Compound; Case; Method; Remark; Segregation energy from the fifth atomic layer to the top atomic layer (negative if favourable) [eV]; Segregation energy from the fifth atomic layer to the second atomic layer (negative if favourable) [eV]; Energy of segregation to atomic layer 3 from atomic layer 5 (negative values favor segregation) [eV]; Segregation energy from the fifth atomic layer to the fourth atomic layer (negative if favourable) [eV]; Segregation energy from the fifth atomic layer to the top atomic layer, with that site's H gone to the gas as ½ H2 (negative if favourable) [eV]
H-covered (11-20) face of 4H-SiC; neutral P atom on Si's site, slab model with a 1.07 nm² lateral cell; r2SCAN+rVV10; this method missed its lab check; -0.18; -0.06; 0.02; -0.01; -1.63